optB88-vdW run on Hf3Te2 (I4/mmm), Ta substituting for Hf (13-fold site), 1 in 15 (remark: doubtful: it includes the strain energy of another functional's geometry) finished: substitution energy = 0.82 eV
PBEsol run on SC16 GaAs (Pa-3), Sn substituting for Ga, 1 in 32 (remark: doubtful) finished: substitution energy = 0.64 eV
PBEsol+D3(BJ) run on SnSi4C5 (P3m1), B substituting for Si (site 1 of 4), 1 in 16 (remark: doubtful: it includes the strain energy of another functional's geometry) finished: substitution energy = 2.45 eV
r²SCAN+rVV10 run on Zr2AgIn (I4/mmm), Mg substituting for In, 1 in 8 finished: substitution energy = 1.16 eV
LDA run on indium gallium aluminum arsenide In2GaAl3As6 (P1), Tl at the Ga position, 1 of 4 replaced (remark: doubtful: it includes the strain energy of another functional's geometry) finished: substitution energy = 0.94 eV
r2SCAN run on NaTePO5 (P-1), F at the O position (site 5 of 5), 1 of 20 replaced finished: substitution energy = 0.90 eV
r²SCAN+D3(BJ) run on TiMo3S2Se6 (Cm), As at the S position (next to 3 Mo), 1 of 4 replaced finished: substitution energy = 1.94 eV
PBEsol run on hafnium titanium nitride HfTiN2 (R-3m), O at the N position, 1 of 14 replaced finished: substitution energy = -1.36 eV
AM05 run on Sr3Cu4Al2 intermetallic (C2/m), Ba at the Sr position (15-fold site), 1 of 9 replaced (remark: doubtful: it includes the strain energy of another functional's geometry) finished: substitution energy = 0.23 eV
r2SCAN run on Cu3SbSe4 (I-42m), Ga at the Cu position (site 2 of 2), 1 of 12 replaced finished: substitution energy = -0.31 eV
MACE-MPA-0 (machine-learned potential) run on SrPb3Ti4O12 (Amm2), Al substituting for Pb (site 1 of 3), 1 in 6 (remark: doubtful: it relaxed to a cell whose proportions differ from the given one's by over 8%) finished: substitution energy = -2.05 eV
MS1 run on zirconium sulfide ZrS (I4_1md), Bi at the Zr position, 1 of 18 replaced (remark: doubtful: it includes the strain energy of another functional's geometry) finished: substitution energy = 4.66 eV